According to DFT (PBEsol), trigonal ScInN2 (#156) has an ε_∞ (isotropic average) of 9.577.
At the rigid-ion Morse (force field) level, rhombohedral MgZn5O6 (#146) (+1.5% biaxial strain in the (10-10) plane) shows a ΔE vs. the undeformed cell of 2.617 meV per atom and an average in-plane stress (tensile positive) of 2.481 GPa.
At the DFT (PBEsol) level, monoclinic PdAg3Cu2Sn2 (#6) (-1% biaxial strain in the (100) plane) shows a D(E) averaged from about 0.2 eV below to about 0.2 eV above E_F of 0.297 states/eV per atom, a ΔE vs. the undeformed cell of 1.678 meV per atom and an average in-plane stress (tensile positive) of -1.522 GPa.
At the DFT (PBE) level, a freestanding sheet of Ta3MoSe8 shows a D(E) averaged from about 0.2 eV below to about 0.2 eV above E_F of 0.230 states/eV per atom.
At the rev-vdW-DF2 level, trigonal ScBAlN3 (#156) (remark: doubtful) shows a hole effective mass (harmonic mean over directions) of 0.731 mₑ.
According to DFT (r2SCAN), monoclinic Cd2Bi2S4IBr (#8) has an electron band mass of 0.35 mₑ.
At the Vashishta (force field) level, SiO2 (C2/c) (-2.25% biaxial strain in the (001) plane, other dimensions held) shows a ΔE vs. the undeformed cell of 3.415 meV per atom and an average in-plane stress (tensile positive) of -1.770 GPa.
At the DFT (PBEsol) level, orthorhombic SnSiO4 (#65) (-1% biaxial strain in the (010) plane) shows a unit-cell parameter a of 6.213 Å, a cell parameter along the b axis of 6.452 Å, a lattice parameter c of 2.927 Å, a calculated density of 5.967 g/cm^3, an average nearest-neighbor distance of 1.824 Å and a minimum first-shell coordination distance d_min of O of 1.742 Å.
At the LAK level, orthorhombic gadolinium scandate (+1% biaxial strain in the (001) plane) shows a calculated energy band gap of 4.78 eV.
At the DFT (PBE) level, trigonal Ge15Si (#156) (+1.2% biaxial strain in the (0001) plane) shows an average in-plane stress (tensile positive) of 1.631 GPa.
At the DFT (PBEsol) level, tetragonal LuYAl2O6 (#123) (at 3 GPa) shows a hole effective mass (harmonic mean over directions) of 0.724 mₑ.
According to DFT (PBE), rhombohedral In2CTe (#160) (+1.5% uniaxial strain along [0001]) has a calculated energy band gap of 0.00 eV.